Simulation summary

Compound, Symmetry, Case, experiment, Theory, Remark, Result
Pb2GeSSe5, P3m1, on the lattice of Sn2GeSSe5, -, rVV10, -, lowest optical phonon at the zone centre (negative if imaginary) -28.57 cm⁻¹
AlGaSc4N6, "Amm2, No. 38", -, -, PBEsol, -, transverse speed of sound in a polycrystal 5.698 km/s; elastic Debye temperature 855.4 K
SnTl2ZnSb4, "I-42m, No. 121", -, -, LDA, -, lowest optical phonon at the zone centre (negative if imaginary) 30.39 cm⁻¹
Al4Ag4S5O3, "P1, No. 1", -, -, MACE-MPA-0 (machine-learned potential), -, transverse speed of sound in a polycrystal 2.060 km/s; elastic Debye temperature 258.9 K
TaNbPt, Fmmm, -, -, HSE06, -, computed band gap 0.00 eV
AlCu2Si2, "P-3m1, No. 164", -, -, PBEsol, -, volume 14.5 Å³ per atom
SnCdK2S4, "C2, No. 5", -, -, PBEsol, -, volume 28.0 Å³ per atom
AlGa2B2P5, Imm2, -, -, LDA, -, volume 16.0 Å³ per atom
ZrSc2Al2, "I4/mmm, No. 139", -, -, r2SCAN, -, energy of formation -0.18 eV per atom
LaSeO3Cl, "P2_1/m, No. 11", -, -, LDA, -, volume 22.2 Å³ per atom
Li2RbPS4, I-42m, -, -, PBEsol, -, mean electron mass 0.60 electron masses
ordered Ga0.4Al0.6As, "Cm, No. 8", -, -, GFN1-xTB (tight binding), -, bulk modulus 62 GPa
ordered Cs0.5Rb0.5NaS, "P4mm, No. 99", -, -, HSE06, -, computed band gap 3.34 eV
NaAsSe3, C2/m, -, -, PBEsol, -, mean electron mass 0.36 electron masses
K2Cs2OCl2, "I4/mmm, No. 139", -, -, SevenNet-l3i5 (machine-learned potential), without LO-TO splitting, top optical phonon 263 cm⁻¹
In3Rh2, "P-3m1, No. 164", at a pressure of 16 GPa, -, PET-OMat-S (machine-learned potential), without LO-TO splitting, top optical phonon 240 cm⁻¹
KGaSnS4, I-4, -0.75% biaxial strain in the (001) plane, "unstrained KGaSnS4 (cubic, Pa-3): band gap = 2.1 eV", PBEsol, -, computed smallest direct gap 2.485 eV
SnKS3, "P-1, No. 2", (001) in-plane biaxial strain of -4.5%, -, r2SCAN+D3(BJ)-ATM, -, volume 25.3 Å³ per atom
SnCaSe2, "R-3m, No. 166", -, -, MS-B86bl, -, mean electron mass 0.23 electron masses
D022-Mn3Ga, I4/mmm, -2% uniaxial strain along [001], "unstrained Mn3Ga (D022, I4/mmm): saturation moment per atom = 0.26 μB", r2SCAN, -, net moment 0.50 μB per atom
ordered Pd2In0.5Ga0.5Al2, "C2/m, No. 12", -, -, LDA, -, density of states within about 0.2 eV of the Fermi level 0.262 states/eV per atom
Sr3SbBr3, Pm-3m, -, -, DD-r2SCANH, -, computed smallest direct gap 2.916 eV
BiMgO3, "R-3, No. 148", (10-10) in-plane biaxial strain of -1%, -, HSE06, -, computed band gap 2.09 eV
MgAg2ZrSe4, I-42m, -, -, r2SCAN, -, computed band gap 1.81 eV
ordered BaMg0.5Cd0.5ZnAu2, "C222, No. 21", -, -, MACE-MPA-0 (machine-learned potential), -, energy of formation -0.53 eV per atom
Tl4H2SeSBr2, Pm, -, -, GW (G0W0@HSE06), -, computed band gap 2.92 eV
BaSrZnTeO6, Cm, -, -, r2SCAN+D4, -, mean electron mass 0.28 electron masses
CuIrAg4, "I422, No. 97", -, -, LDA, -, volume 15.9 Å³ per atom
Hf2N2O, I4/mmm, -, -, WC, -, volume 17.1 Å³ per atom
CaZn3S2Se2, R3m, -, -, MACE-MPA-0+D3(BJ) (machine-learned potential), -, volume 23.5 Å³ per atom
NiPtAgTa, "I-4m2, No. 119", -, -, PBEsol, -, volume 14.6 Å³ per atom
In4BNP4, R3m, on the lattice of Ga4BNP4, -, HSE06, doubtful, computed band gap 0.22 eV